Simulation summary

CsPO3 (cesium metaphosphate) in P2_1/c by DFT (r2SCAN) → effective mass m_n* for electrons 2° away from [10−1] 0.45 mₑ, m_e*[010] 0.46 mₑ, m_e* (23° from a*) 0.47 mₑ
CdBi2 intermetallic in Pnnm by r2SCAN+rVV10 (remark: elastically unstable) → elastic stiffness constant C44 7.7 GPa, elastic stiffness constant C55 -5.5 GPa, elastic stiffness constant C66 19.3 GPa
thorium silver carbide (Th3AgC) in Cmcm by DFT (r2SCAN) → CIELAB lightness L* 82, CIELAB red-green coordinate a* 2, b* coordinate in CIELAB colour space 3, chroma C* 4
TaSBr in F-43m by DFT (r2SCAN) → magnitude of the S quadrupole coupling constant 1.91 MHz, frequency of the uppermost S NQR line 0.956 MHz, electric field gradient (EFG) V_zz at bromine nuclei -13.0 ×10²¹ V/m², asymmetry parameter of the electric field gradient at Br 0.07, magnitude of the Br quadrupole coupling constant 97.3 MHz, frequency of the uppermost Br NQR line 48.7 MHz
Sc3AgC in R-3c by DFT (r2SCAN) → total magnetic moment per atom 0.12 μB per atom
V2NiRh9 intermetallic in P4/mmm by DFT (r2SCAN) → 3d-projected local density of states at the Fermi level per eV per vanadium atom 0.85, 3d-projected local density of states at the Fermi level per eV per nickel atom 1.31, 4d-projected local density of states at the Fermi level per eV per rhodium atom 0.74
Co2As2O5 in P-1 by r2SCAN+U → average atomic basin volume of cobalt from Bader analysis 10.1 Å3, average atomic basin volume of arsenic from Bader analysis 17.3 Å3, average atomic basin volume of oxygen from Bader analysis 13.3 Å3
C8H18Cl2N6O4Pt in P-1 by r2SCAN+rVV10 → energy spacing of the two uppermost valence bands 0.10 eV
Sr2AuGa5 intermetallic in Cmcm by DFT (r2SCAN) → N(E_F) including spin-orbit coupling 0.36 per eV per atom
lanthanum gold silicide (La2Au3Si3) in Pmmn by DFT (r2SCAN) → mean Bader charge on lanthanum atoms 1.62 e, mean Bader charge on gold atoms -1.06 e, mean Bader charge on silicon atoms -0.02 e
C18H16Cl2N2O10 in P-1 by r2SCAN + SOC → spin splitting of the valence band 0.00 meV, valence-band spin-splitting coefficient α 0.00 eV Å, spin splitting of the conduction band 0.00 meV, conduction-band spin-splitting coefficient α 0.00 eV Å
Ta3Ni4 intermetallic in I4/mmm by DFT (r2SCAN) → ε′(633 nm) 16, Im(ε) at 633 nm 24
VCoRhIr intermetallic in Pmmm by DFT (r2SCAN) → Co-site μ_spin magnitude (incl. SOC) 1.56 μB
rubidium dysprosium vanadium oxide (Rb3DyV2O8) in P-3m1 by r2SCAN shifted to the HSE06 gap → ordinary index n_o at 589 nm (E ⊥ c) 1.84, c-axis refractive index at 589 nm 1.90
D019 YMg3 by DFT (r2SCAN) → atomic volume 25.1 Å3/atom
barium lanthanum platinum boride (BaLaPt8B2) in P6/mmm by DFT (r2SCAN) → average interband dielectric loss factor ε″ over the 800–2500 nm band 37